Simulation summary

Calculations on the gas-phase reaction SnH3(NEt2) → SnH3(NHEt) + C2H4 with transition-state theory on ωB97M-V//PBE0-D3(BJ) (remark: not checked against measurements) yield a log10 of the high-pressure rate constant in s⁻¹ (200 °C) of -15.7, a log10 of the high-pressure rate constant in s⁻¹ (300 °C) of -10.6 and a log10 of the high-pressure rate constant in s⁻¹ (400 °C) of -7.0.
Calculations on scission of surface-bound Rh(CH3)F5 into surface-bound RhF5 and CH3 on the Al/Rh termination of RhAl(110) with RPBE//rev-vdW-DF2 (remark: this method puts whole depositions too far uphill) yield a reaction energy (each species adsorbed separately) of -0.92 eV.
With DFT-r2SCAN, we obtain for a nitrogen–silicon defect pair (NO–SiAl) in corundum (Al2O3) (charge 0, atom: O with 1 Si at 1.79 Å and 3 Al at 1.91 to 2.05 Å, 1.8 Å from the defect) a Bader charge of O (ground state) of -1.67 e and a change in the Bader charge of O (from the perfect crystal) of 0.00 e.
With HISS, we obtain for a near-interface O vacancy in the nitrided SiO2/4H-SiC system on the polar (0001) and (000-1) faces (4.3 Å into the amorphous SiO2 from interface 2, the C face, (000-1), of 4H-SiC against nitrided SiO2, at a site bonded to 2 Si, Fermi level at the VBM of 4H-SiC, against O2 molecules) (remark: one site in one model; not converged with the cell's size; not checked against measurements) a formation energy (charge +2) of 5.27 eV.
With ωB97M-V//ωB97X-D3(BJ), we obtain for the gas-phase dissociative electron attachment e⁻ + C6H5Br → C6H4Br (SMILES Brc1[c]cccc1) + H⁻ (parent molecule: bromobenzene) (remark: not checked against measurements) a thermochemical threshold energy at 0 K of 4.12 eV.
With ωB97X-D3(BJ), we obtain for MoOCl4 + SiH2 → MoO(SiH2Cl)Cl3 (insertion, gas phase) a Mo-Cl distance (reacting bond in the first reactant) of 2.27 Å, a Mo-Cl Mayer bond order (reacting bond in the first reactant) of 1.09 and a Hirshfeld charge on the Mo in the first reactant of 0.82 e.
With optB88-vdW//rev-vdW-DF2, we obtain for the reaction cyclo[C(CH2CH3)CH2CH2CHCH]* → EtCpH* + H* on Ru/Si-terminated CsCl-type RuSi(110) (EtCpH: 1-ethylcyclopentadiene) (remark: not checked against measurements) a reaction energy (each species adsorbed separately) of 0.06 eV.
With r2SCAN+rVV10//rev-vdW-DF2, we obtain for atomic N adsorbed on Hf/N-terminated HfN(100) (remark: the same calculation in rev-vdW-DF2 missed its lab check; the program warned about an electronic state) a formation energy (against NH3(g) and H2(g)) of 1.00 eV.
With PBEsol + non-self-consistent spin-orbit coupling on rescaled r2SCAN geometries, we obtain for a free-standing (111) nanofilm (thickness 3.1 nm) of Au (space group Fm-3m) (13 atomic layers) a density of states at the Fermi level of 0.314 states/(eV atom).
Calculations on Mo(CO)6 adsorbed on a full inhibitor layer of HCOOH (bound by HCOOH + NH2* → CHO2* + NH3; 4.3 per nm²) on amorphous Si3N4 with surface densities of 4.3 NH2 and 4.3 NH per nm² (1.16 nm² cell, gas at 10 Pa) with transition-state theory on optB88-vdW//r2SCAN+rVV10 (remark: not checked against measurements; one patch of a glass that a learned potential made; the slab has a lower form; with estimated vibrations) yield a log10 of the equilibrium fractional coverage by the intact molecule, ignoring reactions (250 °C) of -6.5.
Calculations on an O atom (bonded to 1 In, 1 Ga and 2 Zn; 3.98 Å from the defect) at an O vacancy holding one H (charge +1; as H on metal; the missing O was bonded to 2 Ga and 1 Zn; nearest metals Ga at 1.8 Å, Zn at 2.0 Å, Ga at 2.8 Å, Zn at 3.2 Å and In at 3.3 Å) in InGaZnO4 in the amorphous phase with DFT-r2SCAN (remark: such values missed their lab check; a learned potential made the glass) yield a quadrupole coupling C_Q of ¹⁷O of 2.60 MHz and a field-gradient asymmetry η of 0.58.
With DFT-PBEsol, we obtain for the Σ11 (332) symmetrical tilt grain boundary with a [1-10] tilt axis in body-centered cubic niobium (remark: the same calculation in r2SCAN missed its lab check) a grain boundary energy of 1.176 J/m².
With DFT-PBEsol, we obtain for wurtzite GaN doped with 8.33% Lu on the cation sites ((0001) film at -2% biaxial strain, one quasi-random Ga44Lu4N48 cell, single domain) (remark: the same calculation in r2SCAN+rVV10 missed its lab check) a piezoelectric constant d33,f of a clamped film (along its normal) of 1.69 pm/V.
With PBEsol ΔSCF on r2SCAN geometries, we obtain for interstitial O next to interstitial O in HfZrO4 (space group Pc) (polar orthorhombic phase, Hf and Zr in alternate (001) planes, charge 0, on the O site with 2 Zr at 2.04 to 2.16 Å and 1 Hf at 2.13 Å, atom: O with 1 O at 1.46 Å, 2 Zr at 2.10 to 2.14 Å and 1 Hf at 2.66 Å, part of the defect) (remark: such values missed their lab check) a core-level O 1s binding-energy shift (relative to the mean over O's sites in the perfect crystal) of 2.19 eV.
With RPBE//rev-vdW-DF2, we obtain for AlBrCl adsorbed on Al-terminated γ-TiAl(110) (remark: the same calculation in rev-vdW-DF2 missed its lab check) a formation energy (against Al(s), HBr(g), HCl(g) and H2(g)) of -3.00 eV.
Calculations on the reaction O-[C6H15Si]* + HfCp(NMe2)3 → O-Hf(C5H5)(NMe2)2* + [C6H15Si]NMe2 (HfCp(NMe2)3 = (cyclopentadienyl)tris(dimethylamido)hafnium) at a full inhibitor layer of butyl(dimethylamino)dimethylsilane (bound by SiMe2(nBu)(NMe2) + H* → SiC6H15* + C2H7N; 2.1 per nm²) on a-SiO2 with a surface OH coverage of 4.1 per nm² (1.45 nm² cell, gas at 10 Pa) with transition-state theory on ωB97M-V//r2SCAN+rVV10 (remark: not checked against measurements; a higher saddle may lie on the way; from a constrained structure, not a true saddle; one patch of a glass that a learned potential made; the slab has a lower form; with estimated vibrations) yield a log10 of the rate constant of the reaction from the adsorbed state in s⁻¹ (250 °C) of -17.4.
With DFT-r2SCAN, we obtain for an O atom (bonded to 2 Ga and 1 Zn; 2.50 Å from the defect) at an O vacancy holding one H (charge -1; as H on metal; the missing O was bonded to 2 In, 1 Ga and 1 Zn; nearest metals In at 2.0 Å, In at 2.2 Å, Ga at 2.2 Å, Zn at 2.3 Å and Ga at 3.5 Å) in amorphous InGaZnO_x (In/Ga/Zn molar ratio 1/3/2) (remark: such values missed their lab check; a learned potential made the glass; metals trap two of the electrons, and in HSE06 such forms are almost never as stable as charge +1; the sign means little, as η is near 1) a quadrupole coupling C_Q of ¹⁷O of 3.14 MHz and a field-gradient asymmetry η of 0.91.
With transition-state theory on ωB97M-V//PBE0-D3(BJ), we obtain for the gas-phase reaction Hf(OEt)4 + NH3 → Hf(NH2)(OEt)3 + EtOH (remark: not checked against measurements; the saddle lies below the separated products; the barrier from the reactants' complex may be much higher) a log10 of the rate per molecule in s⁻¹ under 100 Pa of the co-reactant (200 °C) of -3.5, a log10 of the rate per molecule in s⁻¹ under 100 Pa of the co-reactant (300 °C) of -2.7 and a log10 of the rate per molecule in s⁻¹ under 100 Pa of the co-reactant (400 °C) of -2.1.
With PBEsol + defect scattering theory, we obtain for off-center O on the Mo site in Mo3Al (space group Pm-3n) (remark: not checked against measurements; another form has nearly the same energy) a residual resistivity in the dilute limit of 48.1 μΩ cm per at.%.
With TASK, we obtain for near-interface N_O in a-SiO2/a-InGaZnO4 (model 2) (6.4 Å into the amorphous InGaZnO4 from interface 1) (remark: one site in one model; shallow levels aren't counted; includes a wider rearrangement of the stack) a stable charge with the Fermi level at the VBM of amorphous InGaZnO4 of 4 e and a stable charge with the Fermi level at the CBM of amorphous InGaZnO4 of -1 e.
With rev-vdW-DF2, we obtain for splitting of chemisorbed CH2OH into adsorbed HCHO and a hydrogen adatom on Si-terminated WSi2(112) with the tetragonal structure a O-H distance in the transition state (breaking bond) of 1.22 Å, a magnitude of the transition state's imaginary frequency (rigid slab) of 1351 cm-1, a net Bader charge on the adsorbate in the transition state of -1.06 e and a zero-point correction to the forward barrier of -0.17 eV.
With transition-state theory on rev-vdW-DF2//r2SCAN+rVV10, we obtain for tetrakis(ethylmethylamido)hafnium adsorbed on a full inhibitor layer of bis(dimethylamino)dimethylsilane (bound by SiMe2(NMe2)2 + H* → SiC4H12N* + C2H7N; 1.7 per nm²) on a-HfO2 with a surface OH coverage of 6.7 per nm² (1.19 nm² cell, gas at 10 Pa) (remark: not checked against measurements; one patch of a glass that a learned potential made; with estimated vibrations) a log10 of the equilibrium fractional coverage by the intact molecule, ignoring reactions (250 °C) of -9.3.
With DFT-r2SCAN, we obtain for 1/6[11-2](111) slip in SiC (space group F-43m) (in the glide set, under 3% compressive strain along the plane's normal, counting the work against that constant stress) a slip vector length of 1.778 Å.
Calculations on the second intermediate in the aqueous cleavage of the Si-O bond of Si(OH)F2-OSi(OH)3 (a cluster model of SiO2) by HF with H3O⁺ (3 further explicit waters, etchant at 1 mol/L, its parts already together, associative path; at this point: adduct) with ωB97M-V/SMD//B3LYP-D4 yield a Si-O Wiberg bond order (bond to the leaving group) of 0.41, an intrinsic atomic orbital charge on the central Si of 2.04 e and an intrinsic atomic orbital charge on the leaving O of -0.88 e.